Compound, Case, Method, Remark, "O 1s binding energy (referenced to the vacuum level of the adsorbate-free surface, calibrated to one measured line) [eV]", O 1s chemical shift referenced to the substrate's own O 1s line [eV], Initial-state term of ΔEB(O 1s) relative to the substrate line [eV], O 1s final-state shift vs. the substrate line [eV]
(0001)-oriented crystalline SiO2 (α-quartz) with 9.7 geminal surface hydroxyls per nm², "surface O atom (bonded to Si; accepting an H bond from N, accepting an H bond from O; 0.1 Å above the adsorbate-free surface's top heavy atom) beside intact adsorbed HNMe2, coverage 0.70 per nm²", r2SCAN ΔSCF on r2SCAN+rVV10 geometries, "its lab check passed, but had no case like this", 536.20, -1.81, -1.54, -0.27